Formula & Case & Theory & Remark & Result \\
\hline
β-Si$_3$N$_4$(0001) with 6.0 NH$_2$/nm² and 6.0 NH/nm² & band of the bend of NH bonded to Ru and Si (the lower in wavenumber of 2 such; one mode per cell) at the reacting site after the step N-H* + RuCp2 → N-Ru(C5H5)* + CpH, 1.5 nm² cell & rev-vdW-DF2 & not checked against measurements; the product may have lower forms; less sure, as it couples to atoms that were held & infrared band strength per cell for out-of-plane polarisation 1.5 km/mol \\
bare Si(100), with buckled dimers (p(2×2)) & band of the N-C stretch of CH3 bonded to N (mixed with the N-C stretch of CH2 bonded to C and N; rock of CH3 bonded to N; the higher in wavenumber of 2 such; one mode per cell) at the reacting site after the step Hf(NEtMe)4 → Hf(NEtMe)3* + NEtMe*, 1.2 nm² cell & PBEsol & not checked against measurements; the product may have lower forms; rough, from few k-points & IR band intensity per simulation cell (sum over both field directions parallel to the surface) 40 km/mol \\
α-cristobalite SiO2(101) with 4.9 single silanols per nm² & band of the Si-O stretch of OH bonded to Si (mixed with the bend of OH bonded to Si; motion of the slab's own bonds; the higher in wavenumber of 2 such; 4 modes per cell), 1.6 nm² cell & r2SCAN+rVV10 & not checked against measurements & infrared band strength per cell for out-of-plane polarisation 210 km/mol \\
surface-hydroxylated α-Al$_2$O$_3$(0001) with bridge-bonded OH at an areal density of 15.3 nm⁻² & band of the antisymmetric Al-O stretch of OH bonded to two Al (one mode per cell) at the reacting site after the step O-H* + O-HfCl3* → (O)2HfCl2* + HCl (earlier: HfCl4 binds at O-H and loses Cl as HCl), 1.4 nm² cell & PBEsol & not checked against measurements; the product may have lower forms; less sure, as it couples to atoms that were held; rough, from few k-points & IR band intensity per simulation cell (sum over both field directions parallel to the surface) 670 km/mol \\
bare Ir(111) & band of the Ir-O stretch of O bonded to Ir and Mo (2 modes per cell) at the reacting site after the step MoO2Cl2 → MoO2Cl* + Cl*, 1.0 nm² cell & PBEsol & not checked against measurements; the product may have lower forms & infrared band strength per cell for out-of-plane polarisation 0.1 km/mol \\
hydroxylated (-111) face of monoclinic-phase HfO$_2$ with singly coordinated OH at 2.3 nm⁻² and bridging OH at 2.3 nm⁻² & band of the Al-O stretch of OH bonded to Al and Hf (mixed with the rock of CH2 bonded to Al and C; one mode per cell) at the reacting site after the step O-H* + AlEt3 → O-AlEt2* + C2H6, 1.3 nm² cell & PBEsol & not checked against measurements; the product may have lower forms; rough, from few k-points & IR band intensity per simulation cell (sum over both field directions parallel to the surface) 130 km/mol \\
adsorbate-free Ge(100) with tilted dimers in a p(2×2) arrangement & band of the Ge-O stretch of O bonded to Ge and Mo (one mode per cell) at the reacting site after the step MoO2Cl* → MoO2* + Cl* (earlier: MoO2Cl2 dissociates at its bond to Cl), 1.3 nm² cell & PBEsol & not checked against measurements; the product may have lower forms & infrared band strength per cell for out-of-plane polarisation 9.9 km/mol \\
uncovered (110) face of molybdenum & band of the rock of CH3 bonded to Si (mixed with the rock of CH3 bonded to Mo and Si; the higher in wavenumber of 2 such; one mode per cell) at the reacting site after the step SiHMe3 → SiMe3* + H*, 1.1 nm² cell & PBEsol & not checked against measurements; the product may have lower forms & infrared band strength per cell for out-of-plane polarisation 0.0 km/mol \\
OH-terminated amorphous InGaZnO$_4$ (6.9 OH nm⁻²) & band of the O-H stretch of weakly hydrogen-bonded OH bonded to Ga (one mode per cell) at the reacting site before the step O-H* + O-ZnEt* → (O)2Zn* + C2H6 (earlier: ZnEt2 binds at O-H and loses Et as C2H6), 1.2 nm² cell & PBEsol & not checked against measurements; one small patch, and a learned potential made the glass; rough, from few k-points & IR band intensity per simulation cell (sum over both field directions parallel to the surface) 440 km/mol \\
AlN(10-10) passivated with one NH$_2$ group on every outermost Al and one H atom on every outermost N & band of the antisymmetric N-C stretch of CH3 bonded to N (the higher in wavenumber of 2 such; 2 modes per cell) at the reacting site after the step N-H* + Hf(NMe2)4 → N-Hf(NMe2)3* + HNMe2, 0.9 nm² cell & PBEsol & not checked against measurements; the product may have lower forms & infrared band strength per cell for out-of-plane polarisation 17 km/mol \\
uncovered (111) face of aluminum & band of the skeletal bend at CH bonded to two C and Ru (mixed with the bend of CH bonded to two C and Ru; skeletal bend at Ru bonded to four Al and five C; the higher in wavenumber of 2 such; 2 modes per cell) at the reacting site after the step RuCp2 → Ru(C5H5)* + C5H5*, 1.1 nm² cell & rev-vdW-DF2 & not checked against measurements; the product may have lower forms & infrared band strength per cell for out-of-plane polarisation 0.0 km/mol \\
O/Ru(0001) at θ = 1/4 ML, hcp hollow sites, (2×2) & band of the antisymmetric C-H stretch of CH3 bonded to three Ru (one mode per cell) at the reacting site after the step AlMe3 → AlMe2* + Me*, 1.0 nm² cell & PBEsol & not checked against measurements; the product may have lower forms & infrared band strength per cell for out-of-plane polarisation 0.1 km/mol \\